crystal & theory & remark & result \\
\hline
silicon(001)/pentaniobium trisilicide interface, with Zn segregated at the interface & r2SCAN with HSE06 band edges & this method failed its lab check & electron barrier 0.42 eV; hole barrier 0.70 eV \\
PbHfO3/CaZrO3 on PbHfO3(001) & a dielectric-dependent hybrid + spin-orbit coupling & - & hole barrier from the first layer into the second 1.128 eV; calculated first layer's gap 3.484 eV; calculated second layer's gap 5.979 eV \\